Calculated properties

* Me3In adsorbed on clean Ru(10-10), coverage 1.09 per nm², reacted: split into InCH3 (on Ru) and 2 × CH3 (on Ru), 2 In-C bonds opened: r2SCAN+rVV10 q_Bader(adsorbate), summed over its original atoms -0.21 e, ΔΦ_ads -0.53 eV